Simulation summary

Crystal	Space group	System	Theory	Remark	Result
SrIr3B2	P6/mmm	-	OFR2	-	formation energy -0.53 eV/atom
Ga2SeTeS	Cc	-	BEEF-vdW	-	mean electron effective mass 0.16 m_e
TiTaCN	P6̄m2	in the unit cell of TaWCN	r²SCAN	-	mean distance to the nearest neighbour 2.201 Å; mean distance from the Ti site to its 6 nearest neighbours 2.200 Å
AlW	I4₁/amd	-	RPA@r²SCAN	doubtful: it includes the strain energy of another functional's geometry	energy relative to the P4/nmm structure 69.83 meV/atom
In₂NP	P3m1	under biaxial strain of -0.75% in the (0001) plane	HSE06	-	computed band gap 0.00 eV
ScGe₂	Cmcm	-	HSEsol	-	volume 17.7 Å³/atom
MoHfS₂Te₂	P6̄m2	-	rVV10	-	lowest optical phonon at the zone centre (negative if imaginary) 21.70 cm⁻¹
Ti2Cr2C3	C2/m	-	HSE06	-	computed band gap 0.00 eV
PtTa	Pmma	+2% [001] uniaxial strain	r²SCAN	-	longest distance from Ta to its first shell of neighbours 2.953 Å; mean transverse strain -0.531 %
Cd₂P₂O₇	C2/m	in the unit cell of Co₂P₂O₇	r²SCAN	-	computed band gap 4.16 eV
CsAgSe	P63/mmc	-	PBEsol	doubtful: the gap is so narrow that the bands may be inverted	mean electron effective mass 0.05 m_e
Mo₂VNbSe₈	Pmm2	-	r²SCAN+D3(BJ)	-	lowest optical phonon at the zone centre (negative if imaginary) 23.91 cm⁻¹